Calculated properties

Within HSE06 on r2SCAN+rVV10 geometries, yttrium-doped Hf₀.₅Zr₀.₅O₂ in the polar Pca2_1 phase, Y on 6.25% of cation sites with compensating V_O on 1.56% of O sites ((001) film at +3% biaxial strain, one quasi-random Hf15Zr15Y2O63 cell, uniform polarization reversal with oxygen crossing the cation planes, through Pbcm) (remark: not checked against measurements) is found to have an activation barrier for ferroelectric switching of 198.2 meV per formula unit.

polar orthorhombic (Pca21) HfO2 ((011) film at +3% biaxial strain, lowest unconstrained path found for polarization reversal in 32 formula units) was studied in HSE06 on r2SCAN+rVV10 geometries (remark: not checked against measurements), where its activation barrier for ferroelectric switching equals 29.7 meV per formula unit.

Within HSE06 on r2SCAN+rVV10 geometries, polar orthorhombic HfO₂ (space group Pca2_1) with 3.12% of the cations replaced by Ta and 1.56% of the anions replaced by N (stress-free, one quasi-random Hf31TaO63N cell, uniform polarization reversal with oxygen crossing the cation planes, through Pbcm) (remark: not checked against measurements) is found to have an activation barrier for ferroelectric switching of 191.0 meV per formula unit.

HfO₂:Ce (Pca2₁, Ce on 25% of cation sites) (stress-free, one quasi-random Hf24Ce8O64 cell, lowest unconstrained path found for polarization reversal in 32 formula units) was studied in r2SCAN+rVV10 (remark: not checked against measurements), where its activation barrier for ferroelectric switching equals 19.2 meV per formula unit.

polar orthorhombic (Pca21) Hf0.5Zr0.5O2 ((001) film at -3% biaxial strain, one quasi-random Hf16Zr16O64 cell, uniform polarization reversal through the tetragonal structure) was studied in r2SCAN+rVV10 (remark: not checked against measurements), where its activation barrier for ferroelectric switching equals 68.5 meV per formula unit and its P_sp (half the switching charge along c) equals 63.9 μC/cm2.

Within r²SCAN, wurtzite GaN with Mg on 25% of the cation sites and Zr on 25% of the cation sites (stress-free, one quasi-random Ga24Mg12Zr12N48 cell, lowest unconstrained path found for polarization reversal in 48 formula units) (remark: not checked against measurements) is found to have an activation barrier for ferroelectric switching of 68.5 meV per formula unit.

Within r2SCAN+rVV10, Zn and Ta co-doped wurtzite GaN (4.17% and 2.08% of cation sites, respectively) (stress-free, one quasi-random Ga45Zn2TaN48 cell, uniform polarization reversal through the layered hexagonal structure) (remark: not checked against measurements) is found to have an activation barrier for ferroelectric switching of 443.6 meV per formula unit, an end-point energy difference of the switching path (final minus initial) at fixed dopant arrangement of 0.7 meV per formula unit and a P_sp (half the switching charge along c) of 133.1 μC/cm2.

Within GGA-PBEsol, antimony-doped ZrO₂ in the polar Pca2_1 phase, Sb on 12.5% of cation sites with compensating V_O on 3.12% of O sites (stress-free, one quasi-random Zr28Sb4O62 cell, uniform polarization reversal with the polar and spacer layers swapping roles) (remark: not checked against measurements) is found to have an activation barrier for ferroelectric switching of 30.8 meV per formula unit, an end-point energy difference of the switching path (final minus initial) at fixed dopant arrangement of 28.4 meV per formula unit and a P_sp (half the switching charge along c) of 38.8 μC/cm2.

barium-doped ZrO₂ in the polar Pca2_1 phase, Ba on 3.12% of cation sites with compensating V_O on 1.56% of O sites ((001) film at -3% biaxial strain, one quasi-random Zr31BaO63 cell, lowest unconstrained path found for polarization reversal in 32 formula units) was studied in GGA-PBEsol (remark: not checked against measurements; the path passes a structure below both polar states), where its activation barrier for ferroelectric switching equals 21.5 meV per formula unit.

calcium-doped ZrO₂ in the polar Pca2_1 phase, Ca on 3.12% of cation sites with compensating V_O on 1.56% of O sites ((001) film at -1% biaxial strain, one quasi-random Zr31CaO63 cell, uniform polarization reversal with the polar and spacer layers swapping roles) was studied in LDA (remark: not checked against measurements), where its activation barrier for ferroelectric switching equals 40.2 meV per formula unit, its end-point energy difference of the switching path (final minus initial) at fixed dopant arrangement equals 22.7 meV per formula unit and its P_sp (half the switching charge along c) equals 53.8 μC/cm2.

Within r²SCAN, wurtzite Ga₀.₇₅Sc₀.₂₅N alloyed with In at 8.33% of the cation sites (stress-free, one quasi-random Ga32Sc12In4N48 cell, uniform polarization reversal through the layered hexagonal structure) (remark: not checked against measurements) is found to have an activation barrier for ferroelectric switching of 270.1 meV per formula unit, an end-point energy difference of the switching path (final minus initial) at fixed dopant arrangement of 5.9 meV per formula unit and a P_sp (half the switching charge along c) of 119.2 μC/cm2.

wurtzite GaN with B on 8.33% of the cation sites ((0001) film at -2% biaxial strain, one quasi-random Ga44B4N48 cell, lowest unconstrained path found for polarization reversal in 48 formula units) was studied in GGA-PBEsol (remark: not checked against measurements), where its activation barrier for ferroelectric switching equals 120.6 meV per formula unit.

Within LDA, Pca21-phase Hf₀.₅Zr₀.₅O₂ doped with 12.5% Al and 6.25% Ti (cation-site basis) and containing 3.12% compensating O vacancies (O-site basis) (stress-free, one quasi-random Hf13Zr13Al4Ti2O62 cell, lowest unconstrained path found for polarization reversal in 32 formula units) (remark: not checked against measurements; a more distorted form of the stress-free polar phase is lower) is found to have an activation barrier for ferroelectric switching of 6.4 meV per formula unit.

Within LDA, wurtzite GaN alloyed with Sc at 50% of the cation sites ((0001) film at +2% biaxial strain, one quasi-random Ga24Sc24N48 cell, uniform polarization reversal through the layered hexagonal structure) (remark: not checked against measurements) is found to have an activation barrier for ferroelectric switching of 68.1 meV per formula unit and an end-point energy difference of the switching path (final minus initial) at fixed dopant arrangement of 1.9 meV per formula unit.

Within r2SCAN+rVV10, polar orthorhombic (Pca21) HfO2 with Co on 6.25% of the cation sites and compensating vacancies on 3.12% of the O sites (stress-free, one quasi-random Hf30Co2O62 cell, lowest unconstrained path found for polarization reversal in 32 formula units) (remark: not checked against measurements) is found to have an activation barrier for ferroelectric switching of 32.7 meV per formula unit.

yttrium-doped ZrO₂ in the polar Pca2_1 phase, Y on 6.25% of cation sites with compensating V_O on 1.56% of O sites ((001) film at -2% biaxial strain, one quasi-random Zr30Y2O63 cell, uniform polarization reversal through the tetragonal structure) was studied in r2SCAN+rVV10 (remark: not checked against measurements), where its activation barrier for ferroelectric switching equals 32.0 meV per formula unit, its end-point energy difference of the switching path (final minus initial) at fixed dopant arrangement equals 16.6 meV per formula unit and its P_sp (half the switching charge along c) equals 53.6 μC/cm2.

wurtzite GaN alloyed with In at 4.17% of the cation sites (stress-free, one quasi-random Ga46In2N48 cell, uniform polarization reversal through the layered hexagonal structure) was studied in HSE06 on r2SCAN+rVV10 geometries (remark: not checked against measurements), where its activation barrier for ferroelectric switching equals 483.7 meV per formula unit.

Mg and Nb co-doped wurtzite GaN (25% and 12.5% of cation sites, respectively) (stress-free, one quasi-random Ga30Mg12Nb6N48 cell, lowest unconstrained path found for polarization reversal in 48 formula units) was studied in GGA-PBEsol (remark: not checked against measurements), where its activation barrier for ferroelectric switching equals 73.5 meV per formula unit.

Within r²SCAN, La- and Ta-codoped o-ZrO₂ (Pca2₁), La at 6.25% and Ta at 6.25% of the cation sublattice (stress-free, one quasi-random Zr28La2Ta2O64 cell, lowest unconstrained path found for polarization reversal in 32 formula units) (remark: not checked against measurements; its saddle is one of uniform reversal) is found to have an activation barrier for ferroelectric switching of 20.7 meV per formula unit.

polar orthorhombic (Pca21) ZrO2 with Co on 6.25% of the cation sites and compensating vacancies on 3.12% of the O sites (stress-free, one quasi-random Zr30Co2O62 cell, uniform polarization reversal with oxygen crossing the cation planes, through Pbcm) was studied in HSE06 on r2SCAN+rVV10 geometries (remark: not checked against measurements), where its activation barrier for ferroelectric switching equals 146.9 meV per formula unit.

Within GGA-PBEsol, wurtzite ZnO alloyed with Mg at 33.3% of the cation sites ((0001) film at -1% biaxial strain, one quasi-random Zn32Mg16O48 cell, uniform polarization reversal through the layered hexagonal structure) (remark: not checked against measurements) is found to have an activation barrier for ferroelectric switching of 253.3 meV per formula unit and an end-point energy difference of the switching path (final minus initial) at fixed dopant arrangement of -0.1 meV per formula unit.

polar orthorhombic Hf₀.₅Zr₀.₅O₂ (space group Pca2_1) with 3.12% of the cations replaced by Ta and 1.56% of the anions replaced by N (stress-free, one quasi-random Zr16Hf15TaO63N cell, uniform polarization reversal through the tetragonal structure) was studied in LDA (remark: not checked against measurements), where its activation barrier for ferroelectric switching equals 56.9 meV per formula unit, its end-point energy difference of the switching path (final minus initial) at fixed dopant arrangement equals -0.5 meV per formula unit and its P_sp (half the switching charge along c) equals 56.5 μC/cm2.

Pca21-phase HfO₂ doped with 6.25% La and 6.25% Al (cation-site basis) and containing 3.12% compensating O vacancies (O-site basis) (stress-free, one quasi-random Hf28La2Al2O62 cell, lowest unconstrained path found for polarization reversal in 32 formula units) was studied in r2SCAN+rVV10 (remark: not checked against measurements; the polar phase is strongly distorted; the path passes a structure below both polar states), where its activation barrier for ferroelectric switching equals 9.6 meV per formula unit.

Hf₀.₅Zr₀.₅O₂:Ge (Pca2₁, Ge on 6.25% of cation sites) ((111) film at +2% biaxial strain, one quasi-random Hf15Zr15Ge2O64 cell, uniform polarization reversal with the polar and spacer layers swapping roles) was studied in r2SCAN+rVV10 (remark: not checked against measurements; another path to the same state is lower), where its activation barrier for ferroelectric switching equals 33.7 meV per formula unit.

Within GGA-PBEsol, La- and Ta-codoped o-Hf₀.₅Zr₀.₅O₂ (Pca2₁), La at 3.12% and Ta at 3.12% of the cation sublattice (stress-free, one quasi-random Hf15Zr15LaTaO64 cell, uniform polarization reversal with the polar and spacer layers swapping roles) (remark: not checked against measurements; another path to the same state is lower) is found to have an activation barrier for ferroelectric switching of 82.4 meV per formula unit.

Pca21-phase HfO₂ doped with 12.5% Y and 6.25% Ce (cation-site basis) and containing 3.12% compensating O vacancies (O-site basis) (stress-free, one quasi-random Hf26Y4Ce2O62 cell, lowest unconstrained path found for polarization reversal in 32 formula units) was studied in GGA-PBEsol (remark: not checked against measurements; the polar phase is strongly distorted), where its activation barrier for ferroelectric switching equals 65.2 meV per formula unit.

polar orthorhombic (Pca21) ZrO2 with In on 3.12% of the cation sites and Ta on 3.12% of the cation sites (stress-free, one quasi-random Zr30InTaO64 cell, lowest unconstrained path found for polarization reversal in 32 formula units) was studied in GGA-PBEsol (remark: not checked against measurements), where its activation barrier for ferroelectric switching equals 37.0 meV per formula unit.

wurtzite AlN with La on 8.33% of the cation sites ((0001) film at +1% biaxial strain, one quasi-random Al44La4N48 cell, lowest unconstrained path found for polarization reversal in 48 formula units) was studied in HSE06 on r2SCAN+rVV10 geometries (remark: not checked against measurements), where its activation barrier for ferroelectric switching equals 53.4 meV per formula unit.

Within GGA-PBEsol, Ca and Hf co-doped wurtzite GaN (8.33% and 8.33% of cation sites, respectively) (stress-free, one quasi-random Ga40Ca4Hf4N48 cell, uniform polarization reversal through the layered hexagonal structure) (remark: not checked against measurements) is found to have an activation barrier for ferroelectric switching of 317.9 meV per formula unit, an end-point energy difference of the switching path (final minus initial) at fixed dopant arrangement of 12.4 meV per formula unit and a P_sp (half the switching charge along c) of 123.4 μC/cm2.

wurtzite Al0.67Sc0.33N with B on 16.7% of the cation sites ((0001) film at +1% biaxial strain, one quasi-random Al24Sc16B8N48 cell, uniform polarization reversal through the layered hexagonal structure) was studied in GGA-PBEsol (remark: not checked against measurements), where its activation barrier for ferroelectric switching equals 181.5 meV per formula unit and its end-point energy difference of the switching path (final minus initial) at fixed dopant arrangement equals 55.7 meV per formula unit.

wurtzite GaN alloyed with Sc at 33.3% of the cation sites ((0001) film at +2% biaxial strain, one quasi-random Ga32Sc16N48 cell, lowest unconstrained path found for polarization reversal in 48 formula units) was studied in r²SCAN (remark: not checked against measurements), where its activation barrier for ferroelectric switching equals 73.3 meV per formula unit.

wurtzite AlN alloyed with Gd at 33.3% of the cation sites (stress-free, one quasi-random Al32Gd16N48 cell, lowest unconstrained path found for polarization reversal in 48 formula units) was studied in HSE06 on r2SCAN+rVV10 geometries (remark: not checked against measurements), where its activation barrier for ferroelectric switching equals 18.3 meV per formula unit.